At the GGA-PBE level, VCr$_{3}$Te$_{6}$ in R$\bar{3}$, no. 148 (remark: doubtful: the cell and its end members may not have kept one structure) shows an enthalpy of mixing ΔH$_{mix}$ from the R$\bar{3}$ end members V$_{2}$Te$_{3}$ and Cr$_{2}$Te$_{3}$ of -19.17 meV/atom.